| Formula | Space group | System | Method | Remark | Result |
|---|---|---|---|---|---|
| a free-standing (-111) film of 6 cation layers cut from monoclinic (P21/c) ZrO2 | - | bare, doped with 1 Y for Zr and 1 interstitial H per 44 Å² cell, dopants in the outermost cation layer | r2SCAN on r2SCAN+rVV10 geometries | not checked against measurements | solution energy, taking up bixbyite Y2O3 and H2O and giving off monoclinic ZrO2 -1.506 eV per Y; ΔE_vac(doped) − ΔE_vac(undoped) with ΔE_vac taken as dopant-side face minus far face -0.84 eV |
| zinc-blende GaP | F-43m | vacancy of P next to interstitial H, charge +1, spin 1/2, about Cs symmetry, nucleus: Ga with 4 P at 2.36 Å, 3.86 Å from the atom with the most spin | HSE06 | this charge is never the stable one | local spin population from Voronoi analysis 0.021 electrons; Ns↑ − Ns↓ in the atom's PAW sphere 0.006 electrons; l = 1 component of the spin population in the atom's PAW sphere 0.010 electrons; atomic d spin population ρd (PAW sphere) 0.004 electrons |